First-principles data

We ran PET-OMat-S (machine-learned potential) on double perovskite Cs2NaScCl6 (space group Fm-3m) and found that its shear modulus (Hill average) is 10.68 GPa, its Young's modulus (Hill average) is 26.85 GPa, its elastic constant C11 is 33.52 GPa, its elastic constant C12 is 10.84 GPa, its elastic constant C44 is 10.27 GPa and its Poisson's ratio (Hill average) is 0.257. We ran PBEsol on Hf$_{4}$Pd (space group I4/mmm) and found that its volume is 19.9 Å³/atom. When Fe$_{2}$NiZnC (space group P4/mmm) (spins parallel) is calculated with AM05, the density of states within about 0.4 eV of the Fermi level is 0.843 states/eV per atom, the spin polarisation near the Fermi level is -40.85 % and the largest spin moment on one atom is 1.256 μB. We ran r2SCAN on MoRu (space group Pm-3m) and found that its volume is 14.9 Å³/atom. We ran PBEsol+DMFT on SrNiMnGe$_{2}$ (space group I-4m2) (-1.5% biaxial strain in the (110) plane, other dimensions held) and found that its calculated band gap is 0.00 eV. We ran r2SCAN on BaMgCu (space group P4/nmm) and found that its density of states within about 0.2 eV of the Fermi level is 0.727 states/eV per atom, its shear modulus (Hill average) is 9.50 GPa, its Young's modulus (Hill average) is 23.47 GPa, its elastic constant C11 is 40.97 GPa, its elastic constant C12 is 14.18 GPa and its elastic constant C13 is 10.18 GPa. When C$_{14}$H$_{18}$Au$_{2}$Cl$_{4}$N$_{2}$ (space group C2/m) (+1.5% biaxial strain in the (001) plane) is calculated with HSE06+D3, the longest distance from Cl to its first shell of neighbours is 2.730 Å and the strain normal to the (001) plane is -0.540 %. When C$_{6}$H$_{8}$Cl$_{2}$N$_{2}$Ni (space group P2/c) (at 1.5 GPa) is calculated with rVV10, the volume is 10.1 Å³/atom. We ran PBEsol on Hf$_{3}$Ru$_{4}$Zn (space group R-3m) and found that its energy of formation is -0.57 eV/atom. We ran PBEsol on scheelite-type LuVO$_{4}$ (+0.8% biaxial strain in the (001) plane) and found that its energy relative to the unstrained cell is 1.181 meV/atom and its mean in-plane stress, positive in tension is 2.339 GPa. We ran r2SCAN+rVV10 on ordered In$_{0.25}$Al$_{0.75}$Sb$_{0.625}$As$_{0.375}$ (space group P3m1) (remark: doubtful: the gap is so narrow that the bands may be crossed or inverted) and found that its calculated smallest direct gap is 0.101 eV. When TaTi$_{2}$Se$_{6}$ (space group C2/m) (-3.6% biaxial strain in the (001) plane) is calculated with rVV10, the density of states within about 0.2 eV of the Fermi level is 0.468 states/eV per atom, the energy relative to the unstrained cell is 11.96 meV/atom and the mean in-plane stress, positive in tension is -2.114 GPa.